Computed values

According to HSE06+D3(BJ), an O dangling bond (backed by one Si) with added H near the interface of amorphous SiO2 on monolayer MoS2 (2.4 Å into the amorphous SiO2 from interface 2) (remark: one site in one model; shallow levels aren't counted; a lower structure may be missing) has a stable charge state across the band gap of monolayer MoS2 of 0.00 e.